Within transition-state theory on r²SCAN+rVV10 (no better than guessing on published processes), the initial uptake of tetrakis(ethylmethylamido)hafnium after the inhibitor acetylacetone (enol) (100 Pa; a layer with a one-molecule gap in each cell wherever it stays) on W(110) (clean) vs. a-SiO$_2$ (4.1 OH nm⁻²) (precursor at 10 Pa) (remark: this method missed its lab check on sticking probabilities; first steps on ideal surfaces, not a film's selectivity; one patch of a glass that a learned potential made; the slab has a lower form; this approach missed its lab check on selectivity; uptake on SiO2 may be too high; uptake on W(110) is rough) is found to have a log10(R_W(110)/R_SiO$_2$) for uptake at 150 °C of -4.2, a log10(R_W(110)/R_SiO$_2$) for uptake at 250 °C of -5.5 and a log10(R_W(110)/R_SiO$_2$) for uptake at 350 °C of -6.4.